CuV2F12, O_F center (site 6 of 6) in a sheet, 2.08% O-doped; DFT-r2SCAN (remark: doubtful); calculated widest gap near the Fermi level: 0.743 eV